Calculated properties

[r2SCAN+D3(BJ)] Ru₄ZrGe₃ in Im-3m: heat of formation = -0.43 eV per atom
[DFT (r2SCAN)] MgHg₄S₅ in I-4m2: heat of formation = -0.51 eV per atom
[SCAN+rVV10] Tl2CdGeS4 in I-42m: heat of formation = -0.57 eV per atom
[MACE-MPA-0+D3(BJ) (machine-learned potential)] SrCa₂Se₃ in P-3m1: heat of formation = -2.13 eV per atom
[r2SCAN+SOC] RbCd₄P₂As in P4/mmm: heat of formation = -0.29 eV per atom
[DFT-LDA] BeZn₄Se₃Te₂ in Imm2: heat of formation = -0.53 eV per atom
[hybrid DFT (HSE06)] In5As2Sb3 in R3m (remark: doubtful: it includes the strain energy of another functional's geometry): heat of formation = -0.25 eV per atom
[SevenNet-0 (machine-learned potential)] In₂Ga₂AsSb₃ in Pmm2: heat of formation = -0.15 eV per atom
[r2SCAN+rVV10] Ni₃In₂Te₂ in R-3m (remark: doubtful: it includes the strain energy of another functional's geometry): heat of formation = -0.15 eV per atom
[hybrid DFT (HSE06)] Sr₂HFCl₂ in P-4m2: heat of formation = -2.53 eV per atom
[DFT (PBEsol)] Hg₄MgSe₄Te in Imm2: heat of formation = -0.35 eV per atom
[PET-MAD-S 1.6 (machine-learned potential)] Pt2B in Pnnm: heat of formation = -0.27 eV per atom
[LAK] AgCuZnSnSe4 in I-4 (remark: doubtful: it includes the strain energy of another functional's geometry): heat of formation = -0.48 eV per atom
[MACE-MPA-0 (machine-learned potential)] Cd₂Zn₂SSe₃ in R3m: heat of formation = -0.65 eV per atom
[DFT (PBEsol)] Cd3Hg2Te5 in I-4m2: heat of formation = -0.28 eV per atom
[PET-MAD-S 1.6 (machine-learned potential)] AuAlSe₂ in P4₂/m: heat of formation = -0.63 eV per atom